Computed values

Within PET-MAD-S 1.6 (machine-learned potential), YTlSSe in P-6m2 (-3.6% uniaxial strain along [0001], other dimensions held) is found to have a total energy per atom referenced to zero strain of 8.335 meV per atom and a σ_uniaxial (tensile > 0) of -2.748 GPa. Mg3ZnO4 in Pmmm (+2.4% biaxial strain in the (001) plane) was studied in rigid-ion Morse (force field), where its total energy per atom referenced to zero strain equals 11.28 meV per atom and its mean in-plane stress (negative in compression) equals 7.746 GPa. Within DFT-PBEsol, RhAsSe in P213 (+0.75% biaxial strain in the (111) plane) is found to have a total energy per atom referenced to zero strain of 1.594 meV per atom and a mean in-plane stress (negative in compression) of 1.946 GPa. Pb3Zn2Se5 in R3m (-1% biaxial strain in the (0001) plane) was studied in r2SCAN+rVV10, where its total energy per atom referenced to zero strain equals 1.371 meV per atom and its mean in-plane stress (negative in compression) equals -0.818 GPa. Within DFT (LDA), Sr2SiF8 in C2/m (+3% uniaxial strain along [001]) is found to have a total energy per atom referenced to zero strain of 4.482 meV per atom and a σ_uniaxial (tensile > 0) of 3.480 GPa. Within PET-OMAD-S (machine-learned potential), MgCoGe in P4/nmm (+1.5% biaxial strain in the (001) plane) is found to have a total energy per atom referenced to zero strain of 3.847 meV per atom and a mean in-plane stress (negative in compression) of 2.729 GPa. Cs2K2Mg4SbAs3 in I4mm (+0.75% biaxial strain in the (001) plane) was studied in optB88-vdW, where its total energy per atom referenced to zero strain equals 0.532 meV per atom and its mean in-plane stress (negative in compression) equals 0.377 GPa. Pt6CdAg3 in Pm (+2.25% biaxial strain in the (010) plane) was studied in DFT (r2SCAN) (remark: doubtful), where its total energy per atom referenced to zero strain equals 15.73 meV per atom. CaMgO2 (calcium magnesium oxide) in Pmmn (+0.8% biaxial strain in the (001) plane) was studied in DFT-PBEsol, where its total energy per atom referenced to zero strain equals 1.275 meV per atom and its mean in-plane stress (negative in compression) equals 2.196 GPa. MgZn3S4 in P-43m (-3% biaxial strain in the (001) plane) was studied in DFT-PBEsol, where its total energy per atom referenced to zero strain equals 10.23 meV per atom and its mean in-plane stress (negative in compression) equals -2.600 GPa. Within CHGNet 0.3.0 (machine-learned potential), Zn2SeTe in P-4m2 (+0.5% uniaxial strain along [001]) is found to have a total energy per atom referenced to zero strain of 0.077 meV per atom and a σ_uniaxial (tensile > 0) of 0.168 GPa. ZnS (zinc sulfide) in P3m1 (+2.4% biaxial strain in the (0001) plane) was studied in SevenNet-l3i5 (machine-learned potential), where its total energy per atom referenced to zero strain equals 9.554 meV per atom and its mean in-plane stress (negative in compression) equals 3.040 GPa. Sn2PbGeSe2Te2 in Pm (-0.8% biaxial strain in the (001) plane) was studied in r2SCAN+rVV10, where its total energy per atom referenced to zero strain equals 0.915 meV per atom and its mean in-plane stress (negative in compression) equals -0.645 GPa. Within DFT (r2SCAN), BeGeN2 in I-42d (-0.8% biaxial strain in the (100) plane) is found to have a total energy per atom referenced to zero strain of 1.505 meV per atom and a mean in-plane stress (negative in compression) of -3.038 GPa. Pb3SnS4 in Amm2 (+1.6% biaxial strain in the (001) plane, other dimensions held) was studied in optB86b-vdW, where its total energy per atom referenced to zero strain equals 5.337 meV per atom and its mean in-plane stress (negative in compression) equals 2.093 GPa. LaYV2O8 in I-4 (-3% biaxial strain in the (100) plane) was studied in SevenNet-0 (machine-learned potential), where its total energy per atom referenced to zero strain equals 12.38 meV per atom and its mean in-plane stress (negative in compression) equals -5.135 GPa. MgZnO2 in P-6m2 (+0.8% uniaxial strain along [1-100]) was studied in DFT (r2SCAN), where its total energy per atom referenced to zero strain equals 0.220 meV per atom and its σ_uniaxial (tensile > 0) equals 0.836 GPa. Within SevenNet-l3i5 (machine-learned potential), ScAl3N4 in P3m1 (-3% biaxial strain in the (0001) plane) is found to have a total energy per atom referenced to zero strain of 23.80 meV per atom and a mean in-plane stress (negative in compression) of -11.44 GPa. Within r2SCAN+D3(BJ), In3AlS6 in Cm (+3.6% shear strain between [100] and [010]) (remark: doubtful: the cells may differ in a second way, such as a distortion that only some of them made, so their differences needn't come from the stated change) is found to have a total energy per atom referenced to zero strain of 1.469 meV per atom and a shearing stress of 0.976 GPa. Within DFT-PBEsol, GaAl2N3 in P4/nmm (-2.4% biaxial strain in the (110) plane) is found to have a total energy per atom referenced to zero strain of 15.26 meV per atom and a mean in-plane stress (negative in compression) of -12.27 GPa. Within DFT (r2SCAN), Ruddlesden-Popper strontium orthotitanate (+1.5% biaxial strain in the (110) plane) is found to have a total energy per atom referenced to zero strain of 4.881 meV per atom and a mean in-plane stress (negative in compression) of 3.957 GPa. Within MACE-MPA-0 (machine-learned potential), NbMoN in P4/nmm (-1% biaxial strain in the (001) plane) is found to have a total energy per atom referenced to zero strain of 3.973 meV per atom and a mean in-plane stress (negative in compression) of -5.274 GPa. InAl3P2As2 in Amm2 (+3.6% uniaxial strain along [100]) was studied in DFT-PBEsol, where its total energy per atom referenced to zero strain equals 8.956 meV per atom and its σ_uniaxial (tensile > 0) equals 3.464 GPa. Within PET-OMat-S (machine-learned potential), La2O2Se (lanthanum oxyselenide) in I4/mmm (+1% biaxial strain in the (001) plane, other dimensions held) is found to have a total energy per atom referenced to zero strain of 2.324 meV per atom and a mean in-plane stress (negative in compression) of 1.681 GPa.